DFT results

## rhombohedral CdGa₄P₄S (R3m), ε_biax = +1.5% in the (10-10) plane, all other strains zero
PBEsol results
strain energy per atom: 5.127 meV/atom
average in-plane stress (tensile positive): 2.764 GPa

## tetragonal Ir₈Ge (I4/mmm), ε_biax = +3% in the (110) plane, all other strains zero
PET-OMat-S (machine-learned potential) results
strain energy per atom: 44.87 meV/atom
average in-plane stress (tensile positive): 15.11 GPa

## orthorhombic tridymite (silicon(IV) oxide) (C222₁), uniaxial strain ∥ [100]: +1%
non-SCC DFTB (tight binding) results
strain energy per atom: 0.196 meV/atom
σ_uniaxial (tensile > 0): 0.452 GPa

## diarsenic triselenide (As₂Se₃), nanosheet, isotropic in-plane strain of +1.2%
PBEsol results
strain energy per atom: 1.263 meV/atom
mean in-plane stress (σxx + σyy)/2 (negative in compression): 0.633 N/m

## LaZrPd6 (P4/mmm), +1.5% uniaxial strain along [100]
MACE-MPA-0 (machine-learned potential) results
strain energy per atom: 1.969 meV/atom
σ_uniaxial (tensile > 0): 2.389 GPa

## hexagonal lanthanum sesquioxide (P-3m1), biaxially strained by +2% in the (11-20) plane
LDA results
strain energy per atom: 6.486 meV/atom
average in-plane stress (tensile positive): 3.218 GPa

## rhombohedral BaNiCu₂ (R3m), biaxially strained by +2% in the (0001) plane
MACE-MPA-0 (machine-learned potential) results
strain energy per atom: 8.257 meV/atom
average in-plane stress (tensile positive): 2.937 GPa

## trigonal IrCu₄Ag (P3m1), uniaxial strain ∥ [11-20]: +1%
r²SCAN results
strain energy per atom: 0.546 meV/atom
σ_uniaxial (tensile > 0): 1.353 GPa

## rhombohedral SnGeSeTe (R3m), uniaxial strain ∥ [0001]: +2%
rVV10 results
strain energy per atom: 0.973 meV/atom
σ_uniaxial (tensile > 0): 0.526 GPa

## rock-salt strontium monoxide, biaxially strained by +2% in the (110) plane
SCAN results
strain energy per atom: 8.049 meV/atom
average in-plane stress (tensile positive): 3.682 GPa

## orthorhombic Ta₂TiMoSi₄ (Pmm2), uniaxial strain ∥ [010]: +1%
SevenNet-l3i5 (machine-learned potential) results
strain energy per atom: 0.636 meV/atom
σ_uniaxial (tensile > 0): 1.333 GPa

## trigonal CaMg₅As₄ (P-3m1), biaxially strained by -1% in the (0001) plane
PET-MAD-S 1.6 (machine-learned potential) results
strain energy per atom: 1.933 meV/atom
average in-plane stress (tensile positive): -1.418 GPa